Simulation summary

Crystal  Symmetry  Method  Heat of formation [eV atom⁻¹]
FeIn2S4  Fd-3m  PBE  -0.47
ZnTlGaO4  R3m  PBEsol  -1.37
Fe2HfO4  Fd-3m  PBEsol  -1.94
TaMo3S5Se3  Pm  PBE+D3(BJ)  -0.92